First-principles data

* Pd dopant at the coincident-lattice interphase boundary between Cu(111) and body-centred cubic Ta(110), substituting on the most compressed Cu site, one solute atom per 0.78 nm², matched at 14:10 surface cells, rotated by 10.2°, Ta strained by 3.1% and -2.7%: r2SCAN (remark: not checked against measurements; an idealized interface, with no sites tried inside the Ta) E_seg relative to a substitutional site in bulk Cu (negative if bound) 0.10 eV
* gas-phase reaction PhEt → cyclo[C(CHCH3)CHCHCHCHCH] + H, PhEt: ethylbenzene: r²SCAN+rVV10//PBE0-D3(BJ) (remark: not checked against measurements) enthalpy of reaction at 298 K 339.0 kJ/mol
* amorphous HfO2 with 6.7 OH per nm², reaction C6H12BO3* + H* → C6H13BO3 at a full inhibitor layer of pinacolborane (bound by HBpin + H* → BC6H12O2* + H2; 3.3 per nm²), 1.19 nm² cell: r²SCAN+rVV10 (remark: one patch of a glass that a learned potential made) net Bader charge of the reacting Hf atom at the TS 2.72 e, net Bader charge of the reacting H atom at the TS 0.62 e
* Si₂₂C₂₂O₃₃H₆₆ model of organosilicate glass (SiCOH) with a methyl-to-silicon ratio of 1, reaction Si-O + HBr → Si-Br + H-O of one molecule with one Si-O bond, attack at the Si of one SiO3C1 unit, 1.63 Å bond taken as typical, leaving O shared by 2 Si with a bridging angle of 130°: r²SCAN+rVV10 (remark: this method missed its lab check on reaction energies; the glass is a bond-switching model) energy of the product minus that of the free molecule plus the empty glass 0.39 eV
* vitreous Ta₂O₅, reaction Ta-O + HF → Ta-F + H-O of one molecule with one Ta-O bond, in the pre-reaction complex at one representative 2.07 Å Ta–O bond, attacked Ta coordinated by 6 O, leaving O by 3 Ta at 106° and 106° to that bond: r²SCAN+rVV10 (remark: a learned potential made the glass) Ta···O separation of the attacked centre and the leaving atom 2.07 angstrom, Ta–F distance (attacked atom to the molecule's F) 3.38 angstrom, internuclear distance r from the transferred H to the F of the attacking molecule 0.98 angstrom, distance d(O–H) between the leaving and transferred atoms 2.62 angstrom
* gadolinium- and cerium-doped Pca2_1 HfO₂ with the two dopants on 12.5% and 6.25% of the cation sites respectively and 3.12% of the O sites vacant for charge compensation, no applied stress, random alloy modelled by one Hf₂₆Gd₄Ce₂O₆₂ SQS, single-domain, axis convention: 1 the longest axis, 3 parallel to P on the fluorite-referenced branch: r²SCAN+rVV10 (remark: not checked against measurements; the polar phase is strongly distorted) piezoelectric constant e33 -0.51 C/m², piezoelectric constant e31 -0.41 C/m², piezoelectric constant e32 -0.63 C/m², piezoelectric constant e15 0.20 C/m², piezoelectric constant e24 0.52 C/m²
* polar orthorhombic (Pca21) HfO₂ with Sr on 6.25% of the cation sites and compensating vacancies on 3.12% of the O sites, (001) film, 0% biaxial strain, Hf₃₀Sr₂O₆₂ SQS cell, single domain, axis 1 = long axis, axis 3 ∥ P (fluorite reference): PBEsol (remark: not checked against measurements) second-order elastic constant C44 85 GPa, second-order elastic constant C55 76 GPa, second-order elastic constant C66 105 GPa
* Cl-adsorbed Mo(100) (θ = 10.1 Cl/nm², initially adsorbate-free surface), simulation cell with a 0.79 nm² cross-section parallel to the surface: r²SCAN+rVV10 (remark: from a provisional projection; r2SCAN+rVV10's magnetism here may be an artefact) baseline mean ICOHP per surviving Mo–Mo back bond, prior to modification, surface Mo that goes on to bond 2 added Cl -2.18 eV, mean ICOHP per intact Mo–Mo back bond in the modified surface, surface Mo carrying 2 added Cl -1.75 eV